aqueous reaction HOOCCOOH + Sn(OH)3(OGa(OH)2(H2O)) → Ga(OH)2(OC(O)(C(O)(OH)))(H2O) + Sn(OH)4, 1 M in pure H2O, no dissociation, no explicit solvent waters | r2SCAN-D4/SMD//B3LYP-D4 (remark: checked against only a few measurements) | G(products) − G(reactants) at 25 °C: -25.1 kJ/mol
the aqueous reaction HCl + In(OH)2(OGa(OH)2(H2O))(H2O) → GaCl(OH)2(H2O) + In(OH)3(H2O), undissociated molecules at 1 mol/L in pure water, no explicit solvent | ωB97M-V/SMD//B3LYP-D4 (remark: checked against only a few measurements) | G(products) − G(reactants) at 25 °C: -31.3 kJ/mol | reaction energy (electronic, no ZPE or thermal corrections): -9.0 kJ/mol